Computed values

r²SCAN predicts that Mn6AlGa (P-4m2) (keeping the V6AlGa lattice) has a density of states within about 0.4 eV of the Fermi level of 0.718 states/eV per atom, a spin polarisation near the Fermi level of -37.04 % and a largest spin moment on one atom of 3.450 μB. MACE-MPA-0+D3(BJ) (machine-learned potential) gives C16H8Br2As2O2 (P2_1/c) (remark: doubtful: the cells may differ in a second way, such as a distortion that only some of them made, so their differences needn't come from the stated change) an energy of formation of -0.10 eV/atom. GGA-PBEsol predicts that Nb5MnPt4 (P4/mmm) has a volume of 15.5 Å³/atom. r²SCAN predicts that Sc2AlSb (Cmcm) (keeping the Sc2SnSb lattice) has an elastic Debye temperature of 331.5 K. PBEsol+D3 gives Al2Te2S3 (C2/m) (keeping the Ga2Te2S3 lattice) (remark: doubtful: it relaxed to a cell whose proportions differ from the given one's by over 8%) a mean electron mass of 0.18 m_e. LDA gives FePd6Mn (P4/mmm) a density of states within about 0.2 eV of the Fermi level of 0.764 states/eV per atom, a spin polarisation near the Fermi level of -6.15 % and a largest spin moment on one atom of 3.742 μB. LDA predicts that SnSb3 (R-3m) (uniaxial strain ∥ [11-20]: -2%) has a density of states within about 0.2 eV of the Fermi level of 0.317 states/eV per atom. HISS+SOC predicts that Ba2IrO4 (I4/mmm) (biaxially strained by -1% in the (001) plane) has a volume of 14.9 Å³/atom.